Computed values

At the PET-OMat-S (machine-learned potential) level, TlGa₂P₃ [I-4m2, tetragonal] shows a Voigt–Reuss–Hill shear modulus of 35.99 GPa, a Young's modulus (Voigt–Reuss–Hill average) of 90.42 GPa, a C11 of 115.8 GPa, a C12 of 22.31 GPa, a C13 of 46.17 GPa and a C33 of 95.38 GPa.
According to r²SCAN, SrFe₂HfO₆ [R3, rhombohedral] (+2% biaxial strain in the (0001) plane) (remark: doubtful) has a hole effective mass m_h* harmonically averaged over directions of 3.036 m_e.
According to GGA-PBEsol, C40 NbSi₂ (+3% uniaxial strain along [1-100], other dimensions held) has a density of states N(E) averaged over approximately E_F ± 0.2 eV of 0.382 states/eV per atom, an energy difference ΔE with respect to the unstrained lattice of 13.98 meV atom⁻¹ and a uniaxial stress (tension positive) of 10.01 GPa.
According to WC, rhombohedral AgBiSe2 [R-3m] (remark: doubtful: it includes the strain energy of another functional's geometry) has a relative energy E_rel (reference: P4/mmm structure) of -97.69 meV atom⁻¹.
According to GGA-PBE, Ba2LaNbO6 [Fm-3m] (remark: without LO-TO splitting) has a highest phonon wavenumber at q = 0 (without LO–TO splitting) of 773 cm-1.
At the r²SCAN level, LiCu₃Mn₂F₁₂ [Cmmm, orthorhombic] shows a largest local spin magnetic moment μ_spin of 4.320 μB.
According to MACE-MPA-0 (machine-learned potential), SnSiC₂ [P-4m2, tetragonal] (-3% biaxial strain in the (110) plane) has a volume per atom of 12.9 Å3/atom.
At the GGA-PBE level, Al₃PAsSb [P3m1, trigonal] shows a theoretical energy gap of 0.55 eV.